gas-phase reaction W(CH3)6 + CH3OH → W(CH3O)(CH3)5 + CH4 | ωB97X-D3(BJ) | length of the new tungsten–oxygen bond in the first reaction product 1.86 Å | MBO(W–O) for the new bond in the first product 1.13 | partial atomic charge (Hirshfeld) on W in product 1 0.66 e | new H–C bond length in the second product 1.10 Å | Mayer bond order of the second product's new hydrogen–carbon bond 1.00